{"formula": "Hf2ZrVN4", "sg": "Pmm2, orthorhombic", "xc": "GGA-PBE", "remark": "doubtful", "formation enthalpy [eV atom⁻¹]": -1.5}